- 4H-SiC (P63mc), Mo on Si's site, 4H polytype, quasi-cubic (k) Si site, charge +2: r2SCAN shortest Mo–C distance around Mo (×4) 1.96 Å, harmonic molybdenum–carbon stretch constant for the 4 closest carbon atoms 15.9 eV/Å²